DFT results

Ge on C's site in C (Fd-3m) (in its lowest form at each charge) was studied in DFT-HSE06, where its formation energy change ΔE_form of the defect in charge state 0 for a -1.5% hydrostatic change in cell volume equals 483 meV, its formation energy change ΔE_form of the defect in charge state 0 for a +1.5% hydrostatic change in cell volume equals -471 meV, its formation energy at -2% (001) biaxial strain relative to the unstrained crystal, q = 0 equals 1143 meV, its formation energy at +2% (001) biaxial strain relative to the unstrained crystal, q = 0 equals -1096 meV, its change in defect formation energy at -1% strain under uniaxial stress along [110], charge state 0 equals 279 meV and its change in defect formation energy at +1% strain under uniaxial stress along [110], charge state 0 equals -275 meV.
The complex formed by a substitutional Al impurity at the Hf site and a vacant O site in m-hafnium dioxide (lowest-energy configuration for each charge state) was studied in DFT-HSE06 (remark: the supercell may bias an open shell's anisotropy; not checked against measurements), where its formation energy change ΔE_form of the defect in charge state 0 for a -1.5% hydrostatic change in cell volume equals -70 meV, its formation energy change ΔE_form of the defect in charge state 0 for a +1.5% hydrostatic change in cell volume equals 64 meV, its formation energy at -2% (001) biaxial strain relative to the unstrained crystal, q = 0 equals -283 meV, its formation energy at +2% (001) biaxial strain relative to the unstrained crystal, q = 0 equals 159 meV, its change in defect formation energy at -1% strain under uniaxial stress along [100], charge state 0 equals -14 meV and its change in defect formation energy at +1% strain under uniaxial stress along [100], charge state 0 equals 14 meV.
Within DFT-HSE06, the complex formed by a substitutional Cl impurity at the O site and a vacant O site in m-zirconium oxide (lowest-energy configuration for each charge state) (remark: not checked against measurements) is found to have a change in charged-state formation energy at EF = VBM, q = +1, hydrostatic ΔV/V = -1.5% of 185 meV, a change in charged-state formation energy at EF = VBM, q = +1, hydrostatic ΔV/V = +1.5% of -177 meV, an E_form(ε_biax = -2%) − E_form(ε_biax = 0), (001) plane, q = +1, EF = EV of 15 meV, an E_form(ε_biax = +2%) − E_form(ε_biax = 0), (001) plane, q = +1, EF = EV of -129 meV, a ΔEf (q = +1, EF = E_VBM) at -1% strain under uniaxial stress along [100] of 64 meV and a ΔEf (q = +1, EF = E_VBM) at +1% strain under uniaxial stress along [100] of -58 meV.
Interstitial F next to interstitial O in zinc-blende SiGe (F-43m) (an ordered alloy, in its lowest form at each charge) was studied in DFT-HSE06 (remark: not checked against measurements), where its change in charged-state formation energy at EF = VBM, q = -1, hydrostatic ΔV/V = -1.5% equals 124 meV, its change in charged-state formation energy at EF = VBM, q = -1, hydrostatic ΔV/V = +1.5% equals -122 meV, its change in defect formation energy at -2% biaxial strain in the (001) plane, most favorable orientation, charge state -1, Fermi level at the VBM equals 106 meV, its change in defect formation energy at +2% biaxial strain in the (001) plane, most favorable orientation, charge state -1, Fermi level at the VBM equals -398 meV, its formation enthalpy change of the defect in charge state -1 with uniaxial loading along [110] to -1% strain, preferred orientation, Fermi energy at the valence-band edge equals -75 meV and its formation enthalpy change of the defect in charge state -1 with uniaxial loading along [110] to +1% strain, preferred orientation, Fermi energy at the valence-band edge equals -144 meV.